r2SCAN run on BaRu₂Sb₂ (No. 139) finished: density of electronic states g(E) within roughly 0.2 eV on either side of the Fermi level = 0.335 states/eV per atom
r2SCAN run on CuGe₄Se₃Te₂ (No. 107), P = 3 GPa finished: density of electronic states g(E) within roughly 0.2 eV on either side of the Fermi level = 0.345 states/eV per atom
PBEsol run on SnTiMoS₆ (No. 156), constrained to the SnZrMoS₆ lattice finished: density of electronic states g(E) within roughly 0.2 eV on either side of the Fermi level = 0.259 states/eV per atom
HSE06 run on CaNiSb₂ (No. 129) finished: density of electronic states g(E) within roughly 0.2 eV on either side of the Fermi level = 0.354 states/eV per atom
PBEsol run on CaZr₂Pt₃ (No. 123) finished: density of electronic states g(E) within roughly 0.2 eV on either side of the Fermi level = 0.730 states/eV per atom
optPBE-vdW run on RhNi₆Au (No. 123) finished: density of electronic states g(E) within roughly 0.2 eV on either side of the Fermi level = 1.495 states/eV per atom, spin polarisation near the Fermi level = -54.84 %, maximum atom-resolved spin moment = 0.766 μB
r2SCAN+rVV10 run on V₇Ir (No. 139) finished: density of electronic states g(E) within roughly 0.2 eV on either side of the Fermi level = 0.871 states/eV per atom
WC run on Sc₄LiCu₂Zn (No. 166) finished: density of electronic states g(E) within roughly 0.2 eV on either side of the Fermi level = 1.016 states/eV per atom
r2SCAN run on LaPdPb (No. 187), constrained to the LaPdGa lattice finished: density of electronic states g(E) within roughly 0.2 eV on either side of the Fermi level = 0.615 states/eV per atom, ⟨v_F⟩ = 4.211 10⁵ m/s
LDA run on Nb2AuC (P63/mmc), +3% biaxial strain in the (11-20) plane finished: density of electronic states g(E) within roughly 0.2 eV on either side of the Fermi level = 0.547 states/eV per atom
v2-sregTM run on ZrSnSSe3 (Cm), +1.6% biaxial strain in the (100) plane finished: density of electronic states g(E) within roughly 0.2 eV on either side of the Fermi level = 0.173 states/eV per atom
PBEsol run on Co₆InSb (No. 123) finished: density of electronic states g(E) within roughly 0.2 eV on either side of the Fermi level = 1.524 states/eV per atom, spin polarisation near the Fermi level = -80.88 %, maximum atom-resolved spin moment = 1.353 μB
r2SCAN run on LaTaSbO₆ (No. 149) finished: density of electronic states g(E) within roughly 0.2 eV on either side of the Fermi level = 0.456 states/eV per atom
HSE06 run on TiS (No. 187) finished: density of electronic states g(E) within roughly 0.2 eV on either side of the Fermi level = 0.100 states/eV per atom
WC run on AlGa (No. 63) (remark: doubtful) finished: density of electronic states g(E) within roughly 0.2 eV on either side of the Fermi level = 0.541 states/eV per atom, ⟨v_F⟩ = 10.49 10⁵ m/s
PBEsol run on W₃Pb (No. 223), +1% biaxial strain parallel to (111) finished: density of electronic states g(E) within roughly 0.2 eV on either side of the Fermi level = 0.574 states/eV per atom, strain-induced change in total energy = 2.855 meV atom⁻¹, average in-plane stress (σ_xx + σ_yy)/2 (tensile > 0) = 2.704 GPa
WC run on Hg2PbSiAs4 (I-42m) finished: density of electronic states g(E) within roughly 0.2 eV on either side of the Fermi level = 0.230 states/eV per atom
OFR2 run on Ta8Ge (I4/mmm) finished: density of electronic states g(E) within roughly 0.2 eV on either side of the Fermi level = 0.870 states/eV per atom
MS2 run on RuMoN₂ (No. 166), constrained to the TiMoN₂ lattice finished: density of electronic states g(E) within roughly 0.2 eV on either side of the Fermi level = 0.969 states/eV per atom, ⟨v_F⟩ = 2.815 10⁵ m/s
LDA run on CrB-type VB, -2.25% uniaxial strain parallel to [100] finished: density of electronic states g(E) within roughly 0.2 eV on either side of the Fermi level = 0.311 states/eV per atom, ⟨v_F⟩ = 4.120 10⁵ m/s
HISS run on Cu₈Ru (No. 139) finished: density of electronic states g(E) within roughly 0.2 eV on either side of the Fermi level = 0.265 states/eV per atom
r2SCAN run on LiHf₂Cl₆ (No. 162), P = 1 GPa finished: density of electronic states g(E) within roughly 0.2 eV on either side of the Fermi level = 0.779 states/eV per atom
r2SCAN+rVV10 run on Fe₂Pd₃Ni₃ (No. 47) finished: density of electronic states g(E) within roughly 0.2 eV on either side of the Fermi level = 0.598 states/eV per atom, spin polarisation near the Fermi level = -55.04 %, G_H = 86.62 GPa, E_Hill = 227.4 GPa, maximum atom-resolved spin moment = 3.410 μB, atomic orbital magnetic moment (most magnetic element) = 0.049 μB
r2SCAN run on Na₄NiO₄ (No. 12) finished: density of electronic states g(E) within roughly 0.2 eV on either side of the Fermi level = 0.295 states/eV per atom, spin polarisation near the Fermi level = -97.46 %, maximum atom-resolved spin moment = 0.957 μB